## Ga3P2As (Cm), Imm2 order
DFT-r2SCAN results
remark: doubtful: it includes the strain energy of another functional's geometry
energy relative to the Cm order: -1.699 meV/atom

## ordered HgS₀.₅Se₀.₅ (Cm)
DFT-PBEsol results
energy relative to the Cm order: 1.702 meV/atom